| Compound | Symmetry | Case | Functional | Remark | Surface energy per unit area [J/m²] |
|---|---|---|---|---|---|
| ErFe₂B₂(100) | I4/mmm, no. 139 | 7.1 Å thick layer | r2SCAN | - | 2.0 |
| CoSi | Pnma | (100) surface, 7.9 Å film | r2SCAN | - | 2.8 |
| BaSr3Sb2O | I4mm | (100) surface, 9.9 Å film | BLYP+D3 | doubtful: it includes the strain energy of another functional's geometry | 0.9 |
| Sr4Pt2Au | R-3m | (0001) surface, 8.5 Å film | LDA | doubtful: it includes the strain energy of another functional's geometry | 0.5 |
| KAsF₆(001) | C2/m, no. 12 | 4.2 Å thick layer | SevenNet-0 (machine-learned potential) | - | 0.0 |
| Ir₈Cu(110) | I4/mmm, no. 139 | 11.4 Å thick layer | PET-OMAD-S (machine-learned potential) | - | 3.0 |
| Zr3NbN3 | Cmcm | (001) surface, 9.2 Å film | PET-OMat-S (machine-learned potential) | - | 1.4 |
| KPtO₆I(11-20) | P312, no. 149 | 10.4 Å thick layer | r2SCAN | - | 1.1 |
| Ir₂AuSi₂(101) | I4/mmm, no. 139 | 6.9 Å thick layer | HISS+SOC | doubtful: it includes the strain energy of another functional's geometry | 2.3 |
| Ge2Si2C | Cm | (010) surface, 7.2 Å film | MACE-MPA-0 (machine-learned potential) | - | 1.0 |
| Heusler ZrNi2Ga | Fm-3m | (110) surface, 8.5 Å film | r2SCAN | - | 1.7 |
| La₂Fe₃(10-10) | P-3m1, no. 164 | 10.5 Å thick layer | HSE06 | doubtful: it includes the strain energy of another functional's geometry | 1.1 |
| TiAg₂(10-11) | P6/mmm, no. 191 | 4.5 Å thick layer | PET-OMAD-S (machine-learned potential) | - | 1.4 |
| Y₄AlSe₂(010) | Cmcm, no. 63 | 13.2 Å thick layer | MACE-MPA-0 (machine-learned potential) | - | 0.9 |
| LaSc5Rh4 | P4/mmm | (101) surface, 12.6 Å film | r2SCAN+SOC | doubtful: it includes the strain energy of another functional's geometry | 1.8 |
| CdHg₂Te₃(010) | Cc, no. 9 | 20.7 Å thick layer | r2SCAN | - | 0.2 |